Calculated properties

| Crystal | Case | Theory | Work function [eV] | experimental value |
|---|---|---|---|---|
| platinum (Pt) | (311) face, 4.7 Å film | HSE06 hybrid DFT | 5.9 | Pt (fcc, Fm-3m): work function 5.65 eV (polycrystal) |